DFT results

LuCrO$_{3}$ [Pnma]; r²SCAN+U; magnetic moment per atom: 0.00 Bohr magnetons per atom
IrSn$_{2}$ [Fm$\bar{3}$m]; r²SCAN; magnetic moment per atom: 0.00 Bohr magnetons per atom
LiCl·6H$_{2}$O [I$\bar{4}$]; r²SCAN+D3; magnetic moment per atom: 0.00 Bohr magnetons per atom
RuIr$_{2}$Zn [P$\bar{6}$m2]; GGA-PBE; magnetic moment per atom: 0.00 Bohr magnetons per atom